Simulation summary

formula  space group  functional  remark  result
iron ditelluride (FeTe2)  C2/m, No. 12  DFT-r2SCAN  -  maximum atomic magnetic moment μ_max 2.49 μB; spontaneous magnetization 0.00 T; spin polarization ratio at the Fermi energy (absolute value) 0.00 %; ferromagnetic stabilization energy relative to the lowest competing magnetic order -31.8 meV per magnetic atom
cristobalite-type BAsO4  I-4  the RPA on two polymorphs (on r2SCAN's orbitals)  -  RPA energy relative to the other polymorph -24 meV/atom
lithium manganese dioxide (LiMnO2)  I4_1/a, No. 88  a study of an altermagnet's splitting in HSE06 (with r2SCAN+U's k-mesh correction)  from a coarse k-mesh  average altermagnetic spin splitting (HSE06) 0.066 eV
Ga2GeSb  Amm2, No. 38  r2SCAN+rVV10  -  enthalpy of formation -0.05 eV per atom
NH4CrI3  Cc  r2SCAN+rVV10  -  atomic volume 20.8 A^3/atom
Mg4Co8Si16O39(CN)F9  P1  r2SCAN+U+rVV10  -  atomic volume 13.8 A^3/atom
Ca2CoPd2Si  C2/m, No. 12  DFT-PBEsol  -  bulk modulus 109 GPa
Tl5Y3S12  C2  DFT-r2SCAN  -  bulk modulus 36 GPa